Computed values

[DFT-HSE06] KInGe3Si2 (Cmc21): computed bandgap = 0.21 eV
[HSE06+D3] InGaTe2 (Cm): computed bandgap = 1.34 eV
[Boltzmann equation in r2SCAN] Ca2PbGe2SiO9 (P-1), temperature: 300: average lattice thermal conductivity at room temperature from the Boltzmann transport equation with r2SCAN = 1.65 W/(m K), smallest principal value of the lattice thermal conductivity tensor at room temperature from the Boltzmann transport equation with r²SCAN = 1.39 W/(m K), max-to-min anisotropy ratio of the phonon thermal conductivity at room temperature from r²SCAN BTE calculations = 1.50, average frequency-normalised phonon broadening at room temperature at the r2SCAN level = 2.7 %, wave-like tunneling fraction of the lattice thermal conductivity at room temperature from the Boltzmann transport equation with r2SCAN = 23.42 %
[DFT-r2SCAN] N₃ReW₄ (P3m1, no. 156): formation enthalpy = -0.27 eV per atom
[DFT-r2SCAN] Ga₂MnN₄Sn(102) slab (I4̄2m, no. 121): surface energy γ = 1.56 J/m^2
[r2SCANh] IrO₄Ta (P2₁2₁2, no. 18): volume per atom = 11.0 Å³ per atom
[r2SCAN+U] Fe₃H₆NaO₁₄S₂ (C2, no. 5): maximum local magnetic moment = 4.04 μB, net magnetization = 0.00 T, magnetic energy difference ΔE = E_other − EFM (lowest-energy other order) = -76 meV per magnetic atom
[DFT-r2SCAN] AlCa₂O₆Sb (P2₁/c, no. 14), temperature: 300: phonon thermal conductivity κph in the direction where it is highest, from the Boltzmann equation with r2SCAN at room temperature = 8.53 W/(m K), isotope-pure κph at room temperature, averaged over directions (BTE, r2SCAN) = 7.82 W/(m K), 4-phonon to total scattering rate ratio for heat-carrying modes (phonon BTE, r2SCAN, 300 K) = 6.0 %, Λ at κ_cum/κL = 0.5 (r2SCAN phonon BTE, 300 K) = 45.2 nm, κ_lat along the a axis at room temperature from the phonon Boltzmann equation in r2SCAN = 7.64 W/(m K), lattice thermal cond. κ_latt ∥ b (T = 300 K, r2SCAN, Boltzmann eq.) = 7.39 W/(m K)
[DFT-HSE06] IInPbSe (R3m, no. 160): computed Eg (direct) = 1.00 eV, computed band gap with SOC = 0.45 eV
[DFT-r2SCAN] Zr3GaO (Cmcm), (010) surface: WF = 3.51 eV
[HSE06+D3] MgGe2Si2Se2 (R-3m): formation enthalpy = -0.52 eV per atom
[DFT-r2SCAN] B₆HfTi₂ (P6/mmm, no. 191): formation enthalpy = -1.10 eV per atom
[DFT-r2SCAN] Au₂Ba₂LaZn (P4/mmm, no. 123): volume per atom = 30.6 Å³ per atom
[DFT-r2SCAN] Au₃Cu₃Ta₂Te₈ (R3m, no. 160): net magnetic moment μ = 0.00 μ_B/atom
[DFT-r2SCAN] AgAl₂As₅Si₂ (P2₁, no. 4): net magnetic moment μ = 0.00 μ_B/atom
[AMSET without the carriers' screening of phonons (r2SCAN's bands fitted to HSE06's, with spin-orbit coupling)] CuS₃TlZr (Cmcm, no. 63), temperature: 900, bands: hse06, carriers: electrons, doping: 19: μe (AMSET, 900 K) = 3 cm2/V·s, electron drift mobility along the second-best axis at T = 900 K from AMSET = 0.0 cm2/V·s, POP share of the total electron scattering rate at 900 K (pure crystal) = 97 %, polar optical phonon scattering rate of electrons in the pure crystal at 900 K = 645.5 per ps, μn from AMSET at 900 K and 10¹⁹ electrons/cm³ = 3 cm2/V·s, σ (AMSET, ne = 10¹⁹ cm⁻³, T = 900 K) = 4 S/cm